Calculated properties

## CaBeSbH (P3m1)
PET-OMat-S (machine-learned potential) results
remark: without LO-TO splitting
top optical phonon: 1507 cm⁻¹

## Pt2GeO6 (C2/m)
rVV10 results
remark: without LO-TO splitting
top optical phonon: 581 cm⁻¹

## Sn2SiGeO8 (I-4m2)
HISS results
remark: without LO-TO splitting
top optical phonon: 998 cm⁻¹

## Sc3N2 (P-3m1), +0.5% equibiaxial strain in (0001)
PET-OMat-S (machine-learned potential) results
remark: without LO-TO splitting
top optical phonon: 524 cm⁻¹